Computed values

- ScSmGe(100) surface (space group #139), 8.6 Å film: PBEsol surface energy 1.14 J/m²
- Pb$_{4}$Ca$_{2}$Te$_{2}$Se$_{3}$S (space group #47): HSE06 onset of strong absorption (10 per μm) 2.058 eV, reflectance at 589 nm 38.20 %, refractive index at 589 nm 4.164, extinction coefficient at 589 nm 0.535, refractive index at 193 nm 1.371, extinction coefficient at 193 nm 2.081
- Ga$_{2}$SiS (space group #122): HSE06 formation energy -0.32 eV per atom
- Sc2CoNiGa10 (space group P4/mmm), neutral Ga-on-Sc antisite, 28-atom cell, from the pure elements: HSE06 (remark: doubtful: it includes the strain energy of another functional's geometry) formation energy 3.38 eV